| compound | symmetry | method | E_form [eV per atom] |
|---|---|---|---|
| Sm2V2O7 | Fd-3m | r2SCAN+U | -3.15 |
| SnAu2CdS4 | P2/c | DFT (r2SCAN) | -0.40 |